Calculations on hexagonal HfV₆Sn₆ (P6/mmm) with r²SCAN+rVV10+SOC yield a density of states within about 0.4 eV of the Fermi level of 0.576 states/eV per atom. With HSEsol, we obtain for cubic Au₇Zn (Fm3̄m) a density of states within about 0.4 eV of the Fermi level of 0.259 states/eV per atom. Calculations on niobium incorporated on the vanadium sublattice (Nb(V)) (13-fold site) in orthorhombic V₂P (Pnma) (12.5% Nb-doped) with r²SCAN yield a density of states within about 0.4 eV of the Fermi level of 0.725 states/eV per atom. With GGA-PBEsol, we obtain for hexagonal Ca₂LaGa₆ (P6/mmm) an energy of formation of -0.57 eV/atom. With DFT-LDA, we obtain for the (001) surface of Ir2In5 (C2/c) (7.6 Å film) a work function of 4.26 eV. Calculations on the tetragonal CdS (001) surface (P4₂/mnm) (10.4 Å thick film) with HSE yield a calculated smallest direct gap of 2.510 eV. In experiments on bulk CdS (wurtzite, P63mc), the band gap is 2.5 eV (bulk). Calculations on Ta2Mo3S5Se5 (Cm) with HISS yield a calculated band gap of 0.00 eV. With DFT-LDA, we obtain for tetragonal HfTe (P4/nmm) a density of states within about 0.4 eV of the Fermi level of 0.689 states/eV per atom. Calculations on trigonal Cd₂Zn₆S₅Se₃ (P3m1) with DD-RSH-CAM yield a calculated widest gap near the Fermi level of 2.312 eV and a calculated gap between filled and empty levels of 2.312 eV. With BEEF-vdW, we obtain for palladium incorporated on the vanadium sublattice (Pd(V)) (7-fold site) in tetragonal V₅S₄ (I4/m) (1/15 substitution) (remark: doubtful: the average over energy may be far from the value at the Fermi level itself, and can even change the other way) a density of states within about 0.4 eV of the Fermi level of 0.637 states/eV per atom. Calculations on a neutral arsenic vacancy (VAs) in rhombohedral YZnAsO (R3̄m) (periodic cell with 32 atoms) with r²SCAN (remark: doubtful: the moment doesn't fit the electron count, so bands are partly filled on this k-mesh) yield a calculated gap between filled and empty levels of 0.000 eV. With GGA-PBEsol, we obtain for bromine incorporated on the chlorine sublattice (BrCl) (next to 5 Ag and 1 Na) in tetragonal NaAg₂Cl₃ (I4/mmm) (1/15 substitution) a substitution energy of 0.14 eV.